[harmonic transition-state theory on RPBE//rev-vdW-DF2] N(CH3)2* + NH3* → HN(CH3)2* + NH2* on HfN(100) (Hf/N termination) (remark: the program warned about an electronic state; a lower minimum lies just before the saddle): log10(k_f/s⁻¹) at 200 °C, per site at unit coverages = 7.8, log10(k_f/s⁻¹) at 300 °C, per site at unit coverages = 8.4, log10(k_f/s⁻¹) at 400 °C, per site at unit coverages = 8.8
[r2SCAN on HSE06 geometries] wurtzite ZnO [P63mc], N on O's site, charge +1, spin 1, about C1 symmetry, nucleus: Zn with 3 O at 1.92 Å and 1 N at 2.19 Å, 2.19 Å from the atom with the most spin, mean of 2 alike (remark: this charge is never the stable one; the isotropic part lacks core polarization): isotropic part of the zinc-67 hyperfine coupling = -24.0 MHz, axial component (A∥ − A_iso)/2 of the ⁶⁷Zn hyperfine tensor = 4.14 MHz
[ωB97X-D3(BJ)] gaseous Ru(cyclo[C(CH(CH2)(CH3))CHCHC(CH3)CHCH])(chd), chd: 1,3-cyclohexadiene: dipole moment = 2.44 D
[transition-state theory on ωB97M-V//r2SCAN+rVV10] a-Si3N4 with an areal density of 4.3 per nm² for NH2 and 4.3 per nm² for NH, reaction N-H* + Ru(tmm)(CO)3 → N-Ru(CO)3(tmm·H)* (Ru(tmm)(CO)3 = tricarbonyl(trimethylenemethane)ruthenium) at a full inhibitor layer of dichlorodimethylsilane (bound by SiMe2Cl2 + H* → SiC2H6Cl* + HCl; 2.6 per nm²), 1.16 nm² slab cell, gas phase at 10 Pa (remark: not checked against measurements; from a constrained structure, not a true saddle; its edge-sharing tetrahedra may be unusually reactive; one patch of a glass that a learned potential made; the product can fall back, so it assumes a further step that takes 1 s; the slab has a lower form; with estimated vibrations): log₁₀ of the net reaction rate per surface site (s⁻¹) at 150 °C, side reactions ignored = -36.3, log₁₀ of the net reaction rate per surface site (s⁻¹) at 250 °C, side reactions ignored = -31.9, log₁₀ of the net reaction rate per surface site (s⁻¹) at 350 °C, side reactions ignored = -29.0
[r2SCAN] a-InGaZnO4, O atom (bonded to 1 In, 1 Ga and 1 Zn; 2.93 Å from the defect) at an O vacancy (charge 0; the missing O was bonded to 2 Ga and 1 Zn; nearest metals Ga at 1.6 Å, Ga at 1.6 Å, Zn at 2.0 Å, Zn at 3.8 Å and In at 3.8 Å) (remark: such values missed their lab check; a learned potential made the glass): C_Q (e²qQ/h) of ¹⁷O = 5.68 MHz, η (EFG) = 0.14
[ωB97M-V/SMD//B3LYP-D4] aqueous cleavage of the Si-Si bond of Si(OH)-Si under the dimer of a nine-atom cage cut from Si(100) and capped with H (a cluster model of silicon) by water, +3 explicit H2O, pure H2O, associative, not the lowest path found (remark: this method missed its lab check): activation free energy at 25 °C (largest rise from the reactants or any earlier minimum) = 90.9 kJ/mol
[r2SCAN+rVV10] amorphous SiO2 with a surface OH density of 4.1 nm⁻², surface O atom (bonded to Si, and to Ga of the adsorbate; 0.4 Å below the adsorbate-free surface's top heavy atom) beside the adsorbed product of the step O-H* + (O)2GaEt* → (O)3Ga* + C2H6 (earlier: GaEt3 binds at O-H and loses Et as C2H6, then the grafted group loses Et as C2H6 to another O-H), surface coverage 0.69 nm⁻² (remark: one small patch, and a learned potential made the glass; the surface is metastable, as it has a lower form; the product may have lower forms): length of the O–Si bond = 1.61 Å, O–Ga bond length to the adsorbate = 1.76 Å
[ωB97M-V//ωB97X-D3(BJ)] Bi⁻ formation from gaseous Bi(SH) by electron attachment with loss of neutral SH (remark: not checked against measurements): minimum energy thermochemically required for the reaction at 0 K = 1.16 eV
[r2SCAN+rVV10] rocksalt MgO with 5 Mg replaced by Be in a supercell of 16 formula units, most stable configuration found, fully relaxed, P1 symmetry, pseudocubic a ≤ b ≤ c (remark: not checked against measurements; the rock-salt cell is probably only metastable; includes local shifts around the defects): average polar displacement of Mg along a = 0.043 Å, site-averaged Mg polar displacement δ_b = 0.049 Å, average polar displacement of Mg along c = 0.085 Å, polarization estimated from nominal ionic charges = 68.2 μC/cm2
[r2SCAN+rVV10] a free-standing (011) film of 8 cation layers cut from monoclinic (P21/c) ZrO2, with 3 NH3 taken up on each face per 38 Å² cell (remark: not checked against measurements): (d_1,2 − d_bulk)/d_bulk for cation planes numbered from the surface (mean over both sides of the slab) = -2.9 %, (d_2,3 − d_bulk)/d_bulk for cation planes numbered from the surface (mean over both sides of the slab) = 0.6 %, (d_3,4 − d_bulk)/d_bulk for cation planes numbered from the surface (mean over both sides of the slab) = 0.2 %, (d_4,5 − d_bulk)/d_bulk for cation planes numbered from the surface (mean over both sides of the slab) = 0.5 %
[scalar-relativistic MP2] neutral Co atom interacting with a neutral Rh atom in vacuum, lowest state found, E(AB) − E(A) − E(B) (remark: not checked against measurements): interaction potential at an internuclear distance of 0.3 Å = 7805.0 eV, interaction potential at an internuclear distance of 0.35 Å = 5242.1 eV, interaction potential at an internuclear distance of 0.4 Å = 3637.0 eV, interaction potential at an internuclear distance of 0.45 Å = 2598.4 eV, interaction potential at an internuclear distance of 0.5 Å = 1908.8 eV, interaction potential at an internuclear distance of 0.6 Å = 1016.2 eV
[ωB97M-V/SMD//B3LYP-D4] the aqueous reaction CH3C(O)OOH + SiH(OH)(NH2)(SiH3) → CH3COOH + Si(OH)2(NH2)(SiH3), undissociated molecules at 1 mol/L in pure water, no explicit solvent (remark: checked against only a few measurements): free energy of reaction ΔG_r (T = 25 °C) = -447.1 kJ/mol, ΔE_elec of reaction = -456.3 kJ/mol